DFT results

Q: What does HSE06 give for Mg6STeSe4 (C2/m)?
A: The volume per atom is 21 Å³/atom.